r2SCAN meta-GGA predicts that tetragonal Cd1 Ni4 Pb1 Sc2 (P4/mmm) has a theoretical band gap of 0.00 eV.
r2SCAN+rVV10 predicts that hexagonal C1 Lu2 Pb1 (P6₃/mmc) has a D_calc of 11.40 g/cc, an energy relative to the most stable decomposition products of -77 meV/atom, a cohesive energy of 5.71 eV per atom and a density of states at the Fermi level of 0.39 per eV per atom.